[LAK ΔSCF on r²SCAN geometries] non-crystalline InGaZnO₄, O atom (neighbours Ga at 1.89 Å (which has 4 O), Zn at 2.01 Å (4 O), Zn at 2.11 Å (4 O), In at 2.17 Å (5 O); 2.4 Å from the defect) at an O vacancy holding one H (charge +1; as H on metal; the missing O was bonded to 2 In and 1 Zn; nearest metals In at 2.1 Å, In at 2.1 Å, Zn at 2.3 Å, Ga at 2.9 Å and Zn at 3.1 Å) (remark: not checked against measurements; a learned potential made the glass; the structure isn't a minimum in HSE06; without the cell's charged background, about 0.2 eV higher per unit of positive charge): core-level O 1s binding-energy shift (relative to its element's mean in the defect-free film) = 0.65 eV
[PBEsol ΔSCF on r²SCAN geometries] quartz (SiO₂) (P3₂21, no. 154), Al substitutional on Si neighboring a missing O atom, charge +1, atom: O with 3 Si at 1.77 to 1.82 Å, 1.8 Å from the defect (remark: such values missed their lab check; an unsure alignment): core-level O 1s binding-energy shift (relative to the perfect crystal) = 2.91 eV